Computed values

Compound  Symmetry  Case  Theory  Frequency below which heat is carried (50%) [cm-1]  Frequency below which heat is carried (90%) [cm-1]
Nd<sub>3</sub>Si<sub>2</sub>O<sub>8</sub>Cl  #15  temp. 600 K  DFT-r2SCAN  64  556
VTiO<sub>4</sub>  #31  temp. 600 K  r2SCAN+U  96  302
AlGaZnTe<sub>4</sub>  #82  temp. 600 K  r2SCAN+rVV10  34  68
Y<sub>3</sub>ONS<sub>2</sub>  #12  temp. 600 K  DFT-r2SCAN  65  167
VAlLa<sub>3</sub>S<sub>7</sub>  #173  temp. 300 K  DFT-r2SCAN  38  117
GaMn  #166  temp. 600 K  DFT-r2SCAN  46  150
RuMgLa<sub>2</sub>O<sub>6</sub>  #148  temp. 300 K  DFT-r2SCAN  67  410
Cr2MoO6  P42/mnm  at 600 K  r2SCAN+U  97  271